Computed values

vapor-phase conversion of PtF$_6$ and TiCl$_4$ into PtClF$_5$ and TiCl$_3$F by exchange of ligands by ωB97X-D3(BJ) -> new Pt–Cl bond length in the first product 2.23 Å, Pt-Cl Mayer BO (bond formed, product 1) 0.96, charge on Pt in the first product from Hirshfeld population analysis 0.91 e, r_Ti–F (new bond in product 2) 1.73 Å, Mayer bond order of the new Ti-F bond in the second product 1.03, net charge on Ti in the second product from Hirshfeld population analysis 0.52 e
pre-reaction complex of the gas-phase ligand exchange Pt(CH$_3$)Cl(CO)$_2$ + Al(CH$_3$)$_3$ → Pt(CH$_3$)$_2$(CO)$_2$ + Al(CH$_3$)$_2$Cl, spin singlet by ωB97X-D3(BJ) -> interatomic distance R(Pt-Cl) for the bond cleaved during the reaction 2.33 Å, Mayer bond order of the Pt–Cl bond broken in the reaction 0.60, interatomic distance R(Al-C) for the bond cleaved during the reaction 1.97 Å, Mayer bond order of the Al–C bond broken in the reaction 1.01, Pt–C separation for the bond created by the reaction 3.48 Å, MBO(Pt–C) for the bond formed during the reaction 0.04
transition state for the gas-phase silylation reaction PtCl2(CO)2 + SiHCl3 → Pt(SiCl3)Cl(CO)2 + HCl, singlet PES, step 1/2 by ωB97X-D3(BJ) -> interatomic distance R(Pt-Cl) for the bond cleaved during the reaction 2.42 Å, Mayer bond order of the Pt–Cl bond broken in the reaction 0.67, interatomic distance R(H-Si) for the bond cleaved during the reaction 1.63 Å, Mayer bond order of the H–Si bond broken in the reaction 0.68, Pt–Si separation for the bond created by the reaction 2.57 Å, MBO(Pt–Si) for the bond formed during the reaction 0.34
product complex for the gas-phase ligand-exchange reaction PtCl2(CO)2 + In(CH3)3 → Pt(CH3)Cl(CO)2 + In(CH3)2Cl, singlet spin state by ωB97X-D3(BJ) -> interatomic distance R(Pt-Cl) for the bond cleaved during the reaction 3.29 Å, Mayer bond order of the Pt–Cl bond broken in the reaction 0.12, interatomic distance R(In-C) for the bond cleaved during the reaction 4.16 Å, Mayer bond order of the In–C bond broken in the reaction 0.00, Pt–C separation for the bond created by the reaction 2.07 Å, MBO(Pt–C) for the bond formed during the reaction 0.91